Calculated properties

Calculations on an added Au atom in TiTaN₂ (titanium tantalum nitride) (space group I4₁/amd) (an ordered alloy, having taken the site of one N, which it pushed off) with r2SCAN yield a Bader charge of Au of -1.04 e, a magnetic moment of Au of 0 μB, a relaxation volume of 28.8 Å³, a shortest Au-Ti distance of 2.42 Å, a shortest Au-Ta distance of 2.49 Å and a shortest Au-N distance of 2.63 Å.
Calculations on gold interstitial in amorphous InGaZnO₄ (charge +2, mean over cells' lowest sites) with r2SCAN (remark: a learned potential made the glass; charge or spin leaves the guest in some cells) yield a Bader charge of Au of 0.90 e and a net spin moment of 1 μB.
Calculations on gold diffusion via vacancies in Os (space group P6₃/mmc) (on Os's site, paired with a vacancy of Os) with r2SCAN yield a Bader charge of Au (at the transition state) of -0.39 e, a magnetic moment of Au (at the transition state) of 0 μB, a relaxation volume (at the transition state) of 1.9 Å³ and a shortest Au-Os distance (at the transition state) of 2.69 Å.
Calculations on the Au-Sn compound AuSn (space group P6₃/mmc) (NiAs-type structure) with r2SCAN yield a Bader charge of Au (on the site beside 2 Au and 6 Sn) of -0.69 e and a Bader charge of Sn (on the site beside 6 Au) of 0.69 e.
With r2SCAN, we obtain for an added Au atom in NiSi₂ (nickel silicide) (space group Fm-3m) (having taken the site of one Si, which it pushed off) a Bader charge of Au of -0.72 e, a magnetic moment of Au of 0 μB, a relaxation volume of 20.1 Å³, a shortest Au-Si distance of 2.49 Å and a shortest Au-Ni distance of 2.52 Å.
Calculations on a gold-on-carbon substitution in Ti₃SiC₂ (space group P6₃/mmc) with r2SCAN yield a Bader charge of Au of -1.09 e, a magnetic moment of Au of 0 μB, a relaxation volume of 14.2 Å³, a shortest Au-Ti distance of 2.45 Å, a shortest Au-C distance of 2.50 Å and a shortest Au-Si distance of 3.08 Å.
With r2SCAN, we obtain for gold diffusion via vacancies in Rh-Al compound RhAl (space group Pm-3m) (on Rh's site, paired with a vacancy of Rh) a Bader charge of Au (at the transition state) of -2.01 e, a magnetic moment of Au (at the transition state) of 0 μB, a relaxation volume (at the transition state) of 7.7 Å³, a shortest Au-Al distance (at the transition state) of 2.60 Å and a shortest Au-Rh distance (at the transition state) of 2.94 Å.